Computed values

Compound & Space group & Theory & Remark & Surface band gap as a percentage of the bulk gap at the semi-local level [%] \\
\hline
AgGaTeSe & Cc & derived from a search for surface states (r2SCAN) & may differ on a face or cut of like energy & 100 \\
BaNb2O6 & Pbam & derived from a search for surface states (r2SCAN) & may differ on a face or cut of like energy & 96 \\
Cu$_{2}$Al$_{2}$TeS$_{3}$ & C2 & derived from a search for surface states (r2SCAN) & may differ on a face or cut of like energy & 100 \\
InGa$_{2}$N$_{3}$ & Cmc2$_{1}$ & derived from a search for surface states (r2SCAN+rVV10) & may differ on a face or cut of like energy & 83 \\
Sn3WO6 & C2/c & derived from a search for surface states (r2SCAN) & - & 100 \\
Ba$_{2}$MgAsP & Cmc2$_{1}$ & derived from a search for surface states (r2SCAN) & - & 100 \\
InGaN$_{2}$ & Pmc2$_{1}$ & derived from a search for surface states (r2SCAN) & may differ on a face or cut of like energy & 97 \\
TlPaO3 & Pm-3m & derived from a search for surface states (r2SCAN) & - & 100 \\